TaRhGa (Pnma, no. 62); PBEsol+DMFT; calculated E$_g$ 0.00 eV
Ba$_3$RhC$_3$N$_3$ (P6$_3$/m, no. 176), -0.8% uniaxial strain along [11-20]; HSE; calculated E$_g$ 1.00 eV
monoclinic Y2InGaAl3As7 (Cm); HSE; calculated E$_g$ 1.67 eV
W$_3$S$_2$Se$_4$ (P3m1, no. 156), +0.5% uniaxial strain along [11-20]; sX-LDA; calculated E$_g$ 1.00 eV